First-principles data

Calculations on the N_i–S_Mo defect pair in cubic molybdenum [Im-3m, cubic] (supercell size: 108 sites) with RPBE on rescaled r2SCAN geometries (remark: not checked against measurements; the interaction reaches far, so further shells and periodic images may matter; only an order of magnitude, with no vibrational entropy) yield a log10 of the equilibrium pairing constant (the pairs' concentration over the product of the lone atoms', all per host atom, in dilute solution at 100 °C) of 13.0 and a log10 of the equilibrium pairing constant (the pairs' concentration over the product of the lone atoms', all per host atom, in dilute solution at 400 °C) of 7.0.

Calculations on a PKA on the N sublattice of hexagonal gallium mononitride [P63mc, hexagonal] (wurtzite, coordinated by 4 Ga, 192-atom supercell at 0 K, recoil direction about 3° from [10-10] and 59° from the direction to a bonded neighbor, impact parameter 0.5 Å with the Ga atom 3.7 Å ahead, single trajectory at a recoil energy of 20.6 eV) with r2SCAN molecular dynamics yield a potential energy over the perfect crystal's (at 26.18 fs) of 12.41 eV, a potential energy over the perfect crystal's (at 38.98 fs) of 15.34 eV, a potential energy over the perfect crystal's (at 59.05 fs) of 15.24 eV, a potential energy over the perfect crystal's (at 87.85 fs) of 16.31 eV, a potential energy over the perfect crystal's (at 130.68 fs) of 14.66 eV and a potential energy over the perfect crystal's (at 195.51 fs) of 14.98 eV.

With DFT (r2SCAN), we obtain for an O atom (bonded to 1 In and 2 Zn; 2.51 Å from the defect) at an O vacancy holding one H (charge -1; as H on metal; the missing O was bonded to 2 In, 1 Ga and 1 Zn; nearest metals Ga at 2.1 Å, In at 2.2 Å, Zn at 2.2 Å, In at 2.4 Å and Zn at 3.2 Å) in In-Ga-Zn oxide (amorphous, 1:3:2 metal atomic ratio) (remark: not checked against measurements; a learned potential made the glass; it may ionize in a larger cell; metals trap two of the electrons, and in HSE06 such forms are almost never as stable as charge +1; without the cell's charged background, about 0.2 eV higher per unit of positive charge; with the core hole its sign may differ) an initial-state O 1s binding-energy shift (relative to its element's mean in the defect-free film) of -0.47 eV and an initial-state O 1s binding-energy shift (relative to the same atom without the defect) of -0.23 eV.

Calculations on the ligand transfer F* + Al(CH3)3 → CH3* + AlF(CH3)2, which hands CH3 to a top Zr atom (originally bonded to 6 F) on beta-ZrF4 (-111) (periodic surface cell, 1.80 nm² in area) with r2SCAN+rVV10 (remark: not checked against measurements) yield an energy of the most strongly bound state found (relative to the separated reactants) of -1.67 eV and a reaction energy (from the most strongly bound state found to the separated products) of 2.01 eV.

With ωB97X-D3(BJ), we obtain for the gas-phase ligand-exchange reaction HfH3F + BH3 → HfH4 + BH2F a Hf-F distance (reacting bond in the first reactant) of 1.89 Å, a Hf-F Mayer bond order (reacting bond in the first reactant) of 1.04, a Hirshfeld charge on the Hf in the first reactant of 0.81 e, a B-H distance (reacting bond in the second reactant) of 1.20 Å, a B-H Mayer bond order (reacting bond in the second reactant) of 0.98 and a Hirshfeld charge on the B in the second reactant of 0.18 e.

With PBE0-D3(BJ), we obtain for the gas-phase reaction TaMe5 + NH3 → TaMe4(NH2) + CH4 (remark: not checked against measurements) a reaction entropy at 298 K and 1 bar of -14 J/(mol K).

With RPBE, we obtain for interstitial C next to a vacancy of Ti in Al2Ti [Cmmm] (with the a axis shorter than b) (remark: not checked against measurements) a formation energy relative to that of C's most stable site (extreme Al-rich limit, where a native defect costs no energy) of 0.44 eV, a formation energy relative to that of C's most stable site (extreme Ti-rich limit, where a native defect costs no energy) of 1.84 eV and a formation energy relative to that of C's most stable site (chemical potentials midway between their two extremes) of 1.14 eV.

With RPBE//rev-vdW-DF2, we obtain for CH3OH coadsorbed with acac on Ru(0001) (acac preadsorbed at 2.5 nm⁻²) (1.59 nm² cell, acac: acetylacetonate) (remark: the same calculation in rev-vdW-DF2 missed its lab check on clean surfaces) an adsorption energy (negative if bound) of 0.50 eV.

With rev-vdW-DF2, we obtain for Al(CH3CH(CH2)CH3)2(iPr-amd) adsorbed on Al-terminated NiAl(100) (iPr-amd: N,N'-diisopropylacetamidinate) a shortest bond from adsorbate Al to surface Al of 2.69 Å, a shortest bond from adsorbate C to surface Al of 2.14 Å, a shortest bond from adsorbate N to surface Al of 2.02 Å, a longest Al-C bond length within the adsorbate of 2.12 Å, a longest C-C bond length within the adsorbate of 1.56 Å and a longest C-N bond length within the adsorbate of 1.55 Å.

Calculations on the etch step Cl2(g) → Cl (on a further Ge) + Cl (on the site's own Ge), with the surface's Ge-Ge and Ge-Ge parted, and Ge-H formed (the first reaction of Cl2 near the Ge-Ge chain bond of (*Ge)(*GeH)2GeH) on Ge(110), with one H on each top Ge atom (1.36 nm² cell) with transition-state theory on RPBE//r2SCAN+rVV10 (remark: r2SCAN+rVV10 missed its lab check on barriers; a lower path may exist; another bond may react more easily) yield a log10 of the rate of crossing the barrier in s⁻¹ (from the gas at 1 Torr, per free site, 25 °C) of -8.2, a log10 of the rate of crossing the barrier in s⁻¹ (from the gas at 1 Torr, per free site, 250 °C) of -3.1 and a log10 of the rate of crossing the barrier in s⁻¹ (from the gas at 1 Torr, per free site, 600 °C) of -0.3.

Calculations on a Ga atom (bonded to 4 O at 1.79 to 1.92 Å) (the lower in coupling of 2 such) in non-crystalline Ga-Zn oxide of metal composition Ga:Zn = 2:1 (quenched sample no. 7, free of defects) with DFT (r2SCAN) (remark: such values missed their lab check; a learned potential made the glass) yield a quadrupole coupling C_Q of ⁷¹Ga of -20.5 MHz and a field-gradient asymmetry η of 0.63.

Calculations on a niobium–zinc defect pair (NbSn–ZnSn) in tetragonal rutile tin(IV) oxide (lowest formation energy configuration for each q) with DD-r2SCAN (remark: the supercell may bias an open shell's anisotropy; not checked against measurements) yield a lowest principal value of the elastic dipole (positive if it expands the crystal) (charge +1, Fermi level at the valence band top) of 0.0 eV, a middle principal value of the elastic dipole (positive if it expands the crystal) (charge +1, Fermi level at the valence band top) of 0.5 eV and a highest principal value of the elastic dipole (positive if it expands the crystal) (charge +1, Fermi level at the valence band top) of 4.5 eV.